When KPtRbTe<sub>2</sub> (Imm2) is calculated with LC-ωPBE, the computed widest band gap in the vicinity of the Fermi level is 6.100 eV and the computed energy gap between occupied and unoccupied states is 6.100 eV.
When I<sub>Te</sub> (site 6 of 7) in Mo<sub>3</sub>SeTe<sub>7</sub>V (P3m1) (substitution level 1/21) is calculated with r²SCAN+rVV10 (remark: doubtful: the moment doesn't fit the electron count, so bands are partly filled on this k-mesh), the total spin moment m<sub>s</sub> of the cell is 3.75 Bohr magnetons and the maximum spin magnetic moment on a single atom is 1.488 Bohr magnetons.
We ran SCAN+rVV10 on the (010) surface of Al<sub>5</sub>Ir<sub>6</sub>Zr (Cmmm) (film thickness 18.8 Å) and found that its density of electronic states g(E) within roughly 0.2 eV on either side of the Fermi level is 0.436 states/eV per atom.
When Ca<sub>6</sub>GeO<sub>2</sub>Sn (Pmma) is calculated with hybrid DFT (HSE06), the computed bandgap energy is 0.5 eV.
When SrPbSe2 (P4/mmm) is calculated with DFT (r2SCAN), the lattice parameter along the a axis is 4.404 angstrom and the unit-cell parameter c is 6.236 angstrom.
We ran DFT (PBEsol) on Ta<sub>Zr</sub> (14-fold site) in CoGa<sub>2</sub>Zr<sub>6</sub> (P-62m) (with 8.33% tantalum) and found that its density of electronic states g(E) within roughly 0.4 eV on either side of the Fermi level is 1.023 states/eV per atom.
We ran rev-vdW-DF2 on LaRh<sub>2</sub> (P6<sub>3</sub>/mmc) (remark: doubtful: it includes the strain energy of another functional's geometry) and found that its ΔE<sub>f</sub> is -0.6 eV atom⁻¹.
We ran PET-OMat-S (machine-learned potential) on Co<sub>4</sub>Fe<sub>4</sub>Ni<sub>5</sub> (I4/m) (remark: without LO-TO splitting) and found that its highest phonon wavenumber at q = 0 (without LO–TO splitting) is 268 cm⁻¹.
When BrI<sub>3</sub>Nb (C2/m) is calculated with HSE06+D3, the mass density is 5.130 g/cm³, the mean nearest-neighbour (NN) spacing is 2.677 angstrom, the lattice parameter along the a axis is 13.35 angstrom, the lattice parameter b is 7.528 angstrom, the unit-cell parameter c is 9.444 angstrom and the β (conventional cell) is 131.0 deg.
When Li2CaZrAs4 (P4mm) is calculated with DFT (r2SCAN), the density of electronic states g(E) within roughly 0.4 eV on either side of the Fermi level is 0.255 states/eV per atom.
We ran DFT (r2SCAN) on BHf<sub>2</sub>N<sub>4</sub>Zr<sub>3</sub> (C2/m) and found that its ΔE<sub>f</sub> is -1.8 eV atom⁻¹.
When As<sub>O</sub> in corundum-type In<sub>2</sub>O<sub>3</sub> (substitution level 1/24) is calculated with PBEsol+SOC, the total spin moment m<sub>s</sub> of the cell is 1.018 Bohr magnetons, the maximum spin magnetic moment on a single atom is 0.300 Bohr magnetons and the maximum on-site orbital magnetic moment (absolute value) is 0.016 Bohr magnetons.
When CsHK<sub>2</sub>O<sub>8</sub>Se<sub>2</sub> (Cm) is calculated with DFT (PBEsol), the average ε<sub>∞</sub> is 2.566 and the direction-averaged n(0) is 1.602.
We ran PBEsol+DMFT on Au<sub>Co</sub> in Heusler Co<sub>2</sub>MnSi (substitution level 1/16) and found that its maximum long-time d-shell magnetic moment in the paramagnetic phase is 3.367 Bohr magnetons and its largest instantaneous d-shell magnetic moment is 3.550 Bohr magnetons.
We ran MGGAC on the (110) surface of Ti2TaGe (P4/mmm) (9.4 Å film) and found that its vacuum work function is 4.6 eV.
We ran DFT (r2SCAN) on Cd<sub>Ga</sub> (2-fold site) in Ga<sub>9</sub>Ni<sub>2</sub>Sr (P6/mmm) (substitution level 1/18) (remark: doubtful: the cell's symmetry or starting geometry may have kept it from a lower structure) and found that its substitution energy is 0.6 eV.
When N<sub>i</sub><sup>0</sup> in Co<sub>4</sub>NbTi (C2/m) (calculated in a cell of 36 atoms) is calculated with DFT (PBEsol), the density of electronic states g(E) within roughly 0.4 eV on either side of the Fermi level is 1.227 states/eV per atom.
When O<sub>N</sub> in Ca<sub>2</sub>N (R-3m) (substitution level 1/16) is calculated with DFT (PBEsol), the density of electronic states g(E) within roughly 0.4 eV on either side of the Fermi level is 0.316 states/eV per atom.
We ran hybrid DFT (HSE06) on Os4Ga (I4/m) and found that its computed bandgap energy is 0.0 eV.
When the (110) surface of inverse Heusler CoFe<sub>2</sub>Si (F-43m) (film thickness 7.8 Å) is calculated with r²SCAN+rVV10, the vacuum work function is 4.9 eV.
We ran hybrid DFT (HSE06) on V<sub>Cd</sub><sup>0</sup> (site 2 of 2) in Cd<sub>2</sub>HgS<sub>5</sub>Zn<sub>2</sub> (Cm) (calculated in a cell of 30 atoms) and found that its computed widest band gap in the vicinity of the Fermi level is 2.027 eV and its computed energy gap between occupied and unoccupied states is 0.000 eV.
We ran PET-OMat-S (machine-learned potential) on TiTa2Te4 (C2/m) and found that its incompressibility is 67 GPa.
We ran PET-OMat-S (machine-learned potential) on the (010) surface of PdNi2P (Cmcm) (8.3 Å film) and found that its specific surface energy is 1.5 J/m2.
We ran PET-MAD-S 1.6 (machine-learned potential) on CuNbPtRh (I-4m2) and found that its lowest ω<sub>opt</sub>(Γ) (< 0 if imaginary) is 132.8 cm⁻¹.
We ran DFT (PBEsol) on N<sub>O</sub> (site 4 of 4) in Mg<sub>3</sub>O<sub>7</sub>Zn<sub>4</sub> (Imm2) (substitution level 1/14) and found that its total spin moment m<sub>s</sub> of the cell is 1 Bohr magnetons and its maximum spin magnetic moment on a single atom is 0.485 Bohr magnetons.
When the (100) surface of CTi<sub>2</sub> (Pnma) (film thickness 14.9 Å) is calculated with DFT (r2SCAN), the vacuum work function is 2.6 eV.
We ran r²SCAN-L on the (110) surface of AlMo<sub>2</sub>Ti (F-43m) (film thickness 11.0 Å) and found that its vacuum work function is 4.4 eV.
We ran DFT (r2SCAN) on Ba2Se3 (P-1) and found that its lattice parameter along the a axis is 5.161 angstrom, its lattice parameter b is 5.205 angstrom, its unit-cell parameter c is 6.725 angstrom, its mass density is 4.952 g/cm³, its mean nearest-neighbour (NN) spacing is 2.934 angstrom and its minimum atomic pair distance r<sub>min</sub> is 2.725 angstrom.
We ran DFT (r2SCAN) on Ca<sub>Li</sub> in ferroelectric LiNbO<sub>3</sub> (R3c) (substitution level 1/8) (remark: doubtful) and found that its substitution energy is -0.7 eV.
We ran PET-OMat-S (machine-learned potential) on Al<sub>5</sub>Ga<sub>3</sub>P<sub>2</sub>Sb<sub>6</sub> (Pm) and found that its ΔE<sub>f</sub> is -0.2 eV atom⁻¹.
We ran DFT (PBEsol) on O<sub>6</sub>Sb<sub>2</sub>Zn<sub>3</sub> (P2<sub>1</sub>/c) and found that its mass density is 5.151 g/cm³, its mean nearest-neighbour (NN) spacing is 1.943 angstrom, its lattice parameter along the a axis is 8.284 angstrom, its lattice parameter b is 5.338 angstrom, its unit-cell parameter c is 15.78 angstrom and its β (conventional cell) is 98.10 deg.
When the (001) surface of alpha-CrO<sub>4</sub>Sr<sub>2</sub> (film thickness 12.6 Å) is calculated with DFT (LDA), the density of electronic states g(E) within roughly 0.2 eV on either side of the Fermi level is 0.410 states/eV per atom, the spin polarisation in the vicinity of the Fermi level is 87.34 % and the maximum spin magnetic moment on a single atom is 1.589 Bohr magnetons.